- triclinic C₅H₈NO₈PSr₂ (P1̄, #2): r2SCAN+rVV10 gap slope with pressure -111 meV/GPa, computed gap slope with log volume 2.48 eV, computed least direct gap slope with log volume 2.34 eV, hydrostatic bulk modulus 22.2 GPa
- BiCo2BP2O10 (P21/m): r2SCAN+U gap slope with pressure -0.5 meV/GPa, computed gap slope with log volume 0.06 eV, computed least direct gap slope with log volume 0.06 eV, log moment slope with log volume 0.01, hydrostatic bulk modulus 116 GPa
- monoclinic Ag₂In₂SeS₃ (C2, #5): r2SCAN+rVV10 gap slope with pressure 23.9 meV/GPa, computed gap slope with log volume -1.39 eV, computed least direct gap slope with log volume -1.39 eV, hydrostatic bulk modulus 58.2 GPa
- triclinic Y₆RuI₁₀ (P1̄, #2): r2SCAN+rVV10 gap slope with pressure -58.4 meV/GPa, computed gap slope with log volume 1.20 eV, computed least direct gap slope with log volume 0.99 eV, hydrostatic bulk modulus 20.6 GPa